Computed values

monoclinic hafnia, point defect Os_{Hf}, charge +3, spin 1/2, about C1 symmetry, nucleus: O with 1 Os at 1.95 Å and 3 Hf at 2.23 to 2.37 Å, 1.95 Å from the atom with the most spin by DD-PBE0 on HSE06 geometries => isotropic hyperfine parameter a for ¹⁷O -3.35 MHz, axial component of the ¹⁷O hyperfine tensor, (A∥ − A_iso)/2 -9.80 MHz, ¹⁷O quadrupolar coupling constant CQ -6.42 MHz, Voronoi atomic spin population ρ 0.047 electrons